DFT results

r2SCAN+rVV10 gives the reaction MoF6 → MoF5* + F* at a full inhibitor layer of acetic acid (bound by AcOH + OH* → C2H3O2* + H2O; 5.4 per nm²), less one molecule per cell, on amorphous Al2O3 with 7.2 OH per nm² (1.11 nm² cell) (remark: one patch of a glass that a learned potential made; the reference layer relaxed to a lower form; the slab has a lower form) a QTAIM charge of the reacting Al atom at the transition state of 2.60 e, a QTAIM charge of the reacting O atom at the transition state of -1.33 e, a QTAIM charge of the reacting Mo atom at the transition state of 3.14 e and a QTAIM charge of the reacting F atom at the transition state of -0.83 e.
r2SCAN+rVV10 predicts that the reaction GaH(g) + H* → GaH2* (insertion in a surface bond) at a surface Al atom on H-precovered AlN(0001) (θ_H = 0.75 ML, cell area 1.00 nm²) has a qB(reacting Al, TS) of 2.36 e, a qB(reacting H, TS) of -0.32 e and a qB(reacting Ga, TS) of -0.01 e.